Computed values

Crystal; Space group; System; Method; Remark; Binding energy (positive if they attract) [eV]
Cu (copper); Fm-3m; Ti_Cu-C_i pair, supercell of 108 sites, pair distance 1.93 Å, 4 shared host neighbours, C with 5 neighbouring Cu; DFT-r2SCAN; not checked against measurements; 0.839